First-principles data

HSE06 on r²SCAN geometries predicts that an O atom (bonded to 1 Ga and 3 Zn; 3.99 Å from the defect) at interstitial H (charge -1; as a hydroxyl; nearest metals Ga at 2.4 Å, Zn at 2.6 Å, In at 2.7 Å, In at 2.7 Å and Zn at 3.0 Å) in amorphous In-Ga-Zn oxide (In:Ga:Zn = 1:3:6) (remark: such values missed their lab check; a learned potential made the glass; metals trap two of the electrons, and in HSE06 such forms are almost never as stable as charge +1) has a ¹⁷O quadrupolar coupling constant C_Q of -1.47 MHz.
r²SCAN ΔSCF on HSE06 geometries gives a Si atom (bonded to 1 O at 1.64 Å and 3 Si at 2.32 to 2.35 Å; 3.0 Å from the defect's centre; 2.4 Å into the Si from the interface) at a regular Si-Si bond with added H (charge 0; spin moment 1 μB; 0.5 Å into the Si from the interface) in a stack of SiO2/Si(001) (model 3) (remark: atoms' shifts narrowly missed their lab check; one small model of the interface; the mean of any spin-split line; the passivant doesn't stay bonded at the defect; the named bond stays whole, and another breaks; the frozen core made Si's shifts 12% too large in test molecules) a Si 2p core-level shift relative to the mean binding energy inside defect-free Si of 0.57 eV.
r²SCAN (VASP) gives substitutional Si on the Ru site at the (111) intrinsic stacking fault in Ru (#225) a net atomic charge of Si from Bader analysis, site nearest the fault plane of 0.3 e, a closest silicon–ruthenium contact at the position nearest the plane of the fault of 2.657 Å, a distance of the Si atom from its nominal position when occupying the site nearest the fault plane of 0.05 Å, a Q_Bader(Si), far from the fault of 0.3 e, a shortest nearest-neighbour distance d(Si–Ru) at a site remote from the fault of 2.694 Å and an off-center displacement of Si far from the fault of 0.00 Å.
RPBE ΔSCF on r²SCAN+rVV10 geometries gives a Sn atom (in Br2Sn; bonded to 2 Br, and to 3 Cu of the surface) of reacted SnBr4 (split into Br2Sn (on Cu) and 2 × Br (on Cu)) on clean Cu(111) surface (coverage 1.14 per nm²) (remark: not checked against measurements; other products may be lower) a tin 3d5/2 core-electron binding energy shift (ΔCEBE) from Sn bonded to 4 Br in gaseous SnBr4, after addition of the work function of the surface without adsorbate of -3.87 eV.
rev-vdW-DF2//r²SCAN+rVV10 predicts that adsorbed NO on Si(111):CH3 with every surface Si site bearing one CH3 (coverage 0.87 per nm², intact) (remark: not checked against measurements; the gap nearly closes, so it's sensitive to the cell and method; at best metastable, as a reacted form is lower in r2SCAN+rVV10) has an adsorption energy, defined as E(adsorbate/surface) − E(surface) − E(free adsorbate) of -0.10 eV.
r2SCAN predicts that a Ga atom (bonded to 4 O; 3.80 Å from the defect) at an O vacancy holding one H (charge +1; as H on metal; the missing O was bonded to 2 In and 1 Ga; nearest metals In at 2.0 Å, In at 2.4 Å, Ga at 2.4 Å, Ga at 3.2 Å and Zn at 3.5 Å) in a-InGaZnO (In:Ga:Zn = 3:1:2) (remark: such values missed their lab check; a learned potential made the glass) has a ⁷¹Ga quadrupolar coupling constant C_Q of 22.6 MHz and an asymmetry parameter η of the electric field gradient tensor of 0.34.
r2SCAN gives L12 Al3Sc Σ5 (310)[001] STGB containing Si substituted for Sc (0.95 solute atoms per nm²) (remark: not checked against measurements) an energy of segregation from the same kind of site in bulk Al3Sc to the most stable site (negative if bound) of -1.41 eV.
ωB97M-V//PBE0-D3(BJ) predicts that the gas-phase reaction CH2C(OH)CHCO → CH2C(O)CHCO + H (remark: not checked against measurements) has an enthalpy of reaction at 298 K of 339.4 kJ mol⁻¹.